Calculated properties

Compound & Symmetry & System & Method & Calculated energy band gap [eV] \\
\hline
tetragonal Pb2RuNbO6 & P4/mmm & under 1.5 GPa pressure & optB88-vdW & 0.0 \\
Lu6ZnInC2 & P4/mmm & +2.25% shear strain between [001] and [110] & PBE+D4 & 0.0 \\